Computed values

At the HSE level, Ni replacing B (Ni_B) in cubic BAs (charge-state-specific ground-state geometry) (remark: not checked against measurements) shows a lowest eigenvalue of the elastic dipole tensor in charge state -1, with the Fermi level at the VBM (positive for lattice expansion) of 6.9 eV, an intermediate principal component of the defect elastic dipole in charge state -1, Fermi energy at the valence-band maximum, positive for a defect that expands the host of 7.5 eV and a P1 in the -1 charge state for EF = Ev (elastic dipole principal values ordered P1 ≥ P2 ≥ P3, positive for dilatation of the crystal) of 16.1 eV. At the HSE level, Mg replacing Al complexed with Zr replacing Al (Mg_Al–Zr_Al) in 2H-AlN (charge-state-specific ground-state geometry) (remark: not checked against measurements) shows a minimum principal component of the elastic dipole tensor for q = 0 (positive = expansive) of 10.3 eV, a median of the three elastic dipole tensor eigenvalues for the defect with charge 0 (positive when the crystal tends to expand) of 19.7 eV and a largest principal value of the elastic dipole tensor in charge state 0 (positive for lattice expansion) of 21.0 eV. According to DD-r²SCAN, Al replacing Si complexed with antisite C on the Si sublattice (Al_Si–C_Si) in 3C-SiC (charge-state-specific ground-state geometry) (remark: not checked against measurements) has a minimum principal component of the elastic dipole tensor for q = 0 (positive = expansive) of -12.4 eV, a median of the three elastic dipole tensor eigenvalues for the defect with charge 0 (positive when the crystal tends to expand) of -6.9 eV and a largest principal value of the elastic dipole tensor in charge state 0 (positive for lattice expansion) of -6.7 eV. According to GGA-PBEsol, Ge at an interstitial site (Ge_i) in cubic GaP (in the most stable geometry along its diffusion pathway) (remark: a rival form or path lies close; not checked against measurements) has a minimum principal component of the elastic dipole tensor for q = 0 (positive = expansive) of 5.6 eV, a median of the three elastic dipole tensor eigenvalues for the defect with charge 0 (positive when the crystal tends to expand) of 11.9 eV and a largest principal value of the elastic dipole tensor in charge state 0 (positive for lattice expansion) of 21.8 eV. At the HSE level, Mg on In's site next to N on O's site in bixbyite In2O3 in Ia-3 (in its lowest form at each charge) (remark: the supercell may bias an open shell's anisotropy; not checked against measurements) shows a lowest eigenvalue of the elastic dipole tensor in charge state +2, with the Fermi level at the VBM (positive for lattice expansion) of 1.7 eV, an intermediate principal component of the defect elastic dipole in charge state +2, Fermi energy at the valence-band maximum, positive for a defect that expands the host of 5.2 eV and a P1 in the +2 charge state for EF = Ev (elastic dipole principal values ordered P1 ≥ P2 ≥ P3, positive for dilatation of the crystal) of 8.1 eV. According to r²SCAN, Li on Ga's site next to Zn on Ga's site in beta-Ga2O3 in C2/m (in its lowest form at each charge) (remark: not checked against measurements) has a lowest eigenvalue of the elastic dipole tensor in charge state -1, with the Fermi level at the VBM (positive for lattice expansion) of 1.1 eV, an intermediate principal component of the defect elastic dipole in charge state -1, Fermi energy at the valence-band maximum, positive for a defect that expands the host of 5.7 eV and a P1 in the -1 charge state for EF = Ev (elastic dipole principal values ordered P1 ≥ P2 ≥ P3, positive for dilatation of the crystal) of 13.6 eV. At the GGA-PBEsol level, interstitial Au in Si2N2O in Cmc21 (in the lowest form on its migration path) (remark: a rival form or path lies close; not checked against measurements) shows a lowest eigenvalue of the elastic dipole tensor in charge state -1, with the Fermi level at the VBM (positive for lattice expansion) of 7.0 eV, an intermediate principal component of the defect elastic dipole in charge state -1, Fermi energy at the valence-band maximum, positive for a defect that expands the host of 11.1 eV and a P1 in the -1 charge state for EF = Ev (elastic dipole principal values ordered P1 ≥ P2 ≥ P3, positive for dilatation of the crystal) of 18.0 eV. According to DD-r²SCAN, Sr replacing Hf complexed with W replacing Hf (Sr_Hf–W_Hf) in ordered Hf0.5Zr0.5O2 in #7 (ordered alloy, lowest-energy configuration for each charge state) (remark: the supercell may bias an open shell's anisotropy; not checked against measurements) has a lowest eigenvalue of the elastic dipole tensor in charge state -1, with the Fermi level at the VBM (positive for lattice expansion) of 9.9 eV, an intermediate principal component of the defect elastic dipole in charge state -1, Fermi energy at the valence-band maximum, positive for a defect that expands the host of 14.4 eV and a P1 in the -1 charge state for EF = Ev (elastic dipole principal values ordered P1 ≥ P2 ≥ P3, positive for dilatation of the crystal) of 19.2 eV. At the HSE level, S on N's site next to a vacancy of Ga in wurtzite GaN in P63mc (in its lowest form at each charge) (remark: the spin is unsure; not checked against measurements) shows a lowest eigenvalue of the elastic dipole tensor in charge state +1, with the Fermi level at the VBM (positive for lattice expansion) of 7.1 eV, an intermediate principal component of the defect elastic dipole in charge state +1, Fermi energy at the valence-band maximum, positive for a defect that expands the host of 16.2 eV and a P1 in the +1 charge state for EF = Ev (elastic dipole principal values ordered P1 ≥ P2 ≥ P3, positive for dilatation of the crystal) of 16.2 eV. At the HSE level, Ti replacing Hf complexed with an O-site vacancy (Ti_Hf–V_O) in monoclinic HfO2 in #14 (charge-state-specific ground-state geometry) (remark: not checked against measurements) shows a lowest eigenvalue of the elastic dipole tensor in charge state +2, with the Fermi level at the VBM (positive for lattice expansion) of -14.0 eV, an intermediate principal component of the defect elastic dipole in charge state +2, Fermi energy at the valence-band maximum, positive for a defect that expands the host of -4.1 eV and a P1 in the +2 charge state for EF = Ev (elastic dipole principal values ordered P1 ≥ P2 ≥ P3, positive for dilatation of the crystal) of 0.2 eV. At the DD-r²SCAN level, Ca replacing Al complexed with Zn replacing Al (Ca_Al–Zn_Al) in corundum (Al2O3) (charge-state-specific ground-state geometry) (remark: not checked against measurements) shows a minimum principal component of the elastic dipole tensor for q = 0 (positive = expansive) of 25.8 eV, a median of the three elastic dipole tensor eigenvalues for the defect with charge 0 (positive when the crystal tends to expand) of 28.3 eV and a largest principal value of the elastic dipole tensor in charge state 0 (positive for lattice expansion) of 38.9 eV. According to HSE, Zn replacing Sn complexed with H at an interstitial site (Zn_Sn–H_i) in rutile SnO2 in #136 (charge-state-specific ground-state geometry) (remark: not checked against measurements) has a lowest eigenvalue of the elastic dipole tensor in charge state -1, with the Fermi level at the VBM (positive for lattice expansion) of 1.1 eV, an intermediate principal component of the defect elastic dipole in charge state -1, Fermi energy at the valence-band maximum, positive for a defect that expands the host of 4.3 eV and a P1 in the -1 charge state for EF = Ev (elastic dipole principal values ordered P1 ≥ P2 ≥ P3, positive for dilatation of the crystal) of 6.5 eV. At the DD-r²SCAN level, B replacing Mg complexed with Li replacing Mg (B_Mg–Li_Mg) in B1 MgO (charge-state-specific ground-state geometry) (remark: the supercell may bias an open shell's anisotropy; not checked against measurements) shows a lowest eigenvalue of the elastic dipole tensor in charge state -1, with the Fermi level at the VBM (positive for lattice expansion) of -3.6 eV, an intermediate principal component of the defect elastic dipole in charge state -1, Fermi energy at the valence-band maximum, positive for a defect that expands the host of -1.4 eV and a P1 in the -1 charge state for EF = Ev (elastic dipole principal values ordered P1 ≥ P2 ≥ P3, positive for dilatation of the crystal) of 8.2 eV. According to r²SCAN, B replacing Si complexed with Li at an interstitial site (B_Si–Li_i) in α-quartz SiO2 in #154 (charge-state-specific ground-state geometry) (remark: the supercell may bias an open shell's anisotropy; not checked against measurements) has a lowest eigenvalue of the elastic dipole tensor in charge state +1, with the Fermi level at the VBM (positive for lattice expansion) of -4.0 eV, an intermediate principal component of the defect elastic dipole in charge state +1, Fermi energy at the valence-band maximum, positive for a defect that expands the host of -2.4 eV and a P1 in the +1 charge state for EF = Ev (elastic dipole principal values ordered P1 ≥ P2 ≥ P3, positive for dilatation of the crystal) of 6.0 eV. According to HSE, Fe replacing Y (Fe_Y) in cubic Y2O3 (charge-state-specific ground-state geometry) (remark: the supercell may bias an open shell's anisotropy; not checked against measurements) has a minimum principal component of the elastic dipole tensor for q = 0 (positive = expansive) of -12.0 eV, a median of the three elastic dipole tensor eigenvalues for the defect with charge 0 (positive when the crystal tends to expand) of -12.0 eV and a largest principal value of the elastic dipole tensor in charge state 0 (positive for lattice expansion) of -8.7 eV. According to DD-r²SCAN, Ni at an interstitial site (Ni_i) in ZB GaAs (charge-state-specific ground-state geometry) has a minimum principal component of the elastic dipole tensor for q = 0 (positive = expansive) of 2.3 eV, a median of the three elastic dipole tensor eigenvalues for the defect with charge 0 (positive when the crystal tends to expand) of 2.3 eV and a largest principal value of the elastic dipole tensor in charge state 0 (positive for lattice expansion) of 5.3 eV.